Computed values

1. Cu₂Sn₂PBi₃ in C2, no. 5: WC (remark: doubtful: it includes the strain energy of another functional's geometry) ΔE_f 0.21 eV atom⁻¹
2. HfTiSi2C4 in P3m1: HSE06 (remark: doubtful: it includes the strain energy of another functional's geometry) ΔE_f -0.17 eV atom⁻¹
3. Sr₂PdAuIn₄ in Amm2, no. 38: r2SCAN ΔE_f -0.67 eV atom⁻¹
4. V₂Te₉ in C2/c, no. 15: r2SCAN+D3(BJ) ΔE_f -0.17 eV atom⁻¹
5. Hf₄CrC₂N₃ in I4mm, no. 107: PBEsol (remark: not the ground state) ΔE_f -1.25 eV atom⁻¹
6. Zr3Se in Cmcm: r2SCAN ΔE_f -0.81 eV atom⁻¹
7. Cd₂GeO₄ in I4/mmm, no. 139: LDA (remark: doubtful: it includes the strain energy of another functional's geometry) ΔE_f -1.43 eV atom⁻¹
8. Pd₃InSn₂Sb₆ in R3̄, no. 148: r2SCAN+rVV10 (remark: doubtful: it includes the strain energy of another functional's geometry) ΔE_f -0.22 eV atom⁻¹
9. TaIrCo₆ in P4/mmm, no. 123: PBEsol ΔE_f -0.07 eV atom⁻¹
10. IrPt2Cu3 in Pmmm: HSE06 ΔE_f -0.06 eV atom⁻¹
11. BaLaS₂Cl in P4/nmm, no. 129: PBEsol ΔE_f -2.14 eV atom⁻¹
12. BaAgLiSe₂ in Cmme, no. 67: PBEsol ΔE_f -1.13 eV atom⁻¹
13. WNi₂ in C2/m, no. 12: r2SCAN+rVV10 ΔE_f 0.06 eV atom⁻¹
14. ScGe₂BiSe₅ in R3m, no. 160: r2SCAN+rVV10 ΔE_f -0.71 eV atom⁻¹
15. Pb₂ScNbO₆ in C2/m, no. 12: vdW-DF-cx (remark: doubtful: it includes the strain energy of another functional's geometry) ΔE_f -2.55 eV atom⁻¹
16. ordered Ba₂Cu₂Te₀.₅S₀.₅Se₂ in P1̄, no. 2: MACE-MPA-0 (machine-learned potential) ΔE_f -1.09 eV atom⁻¹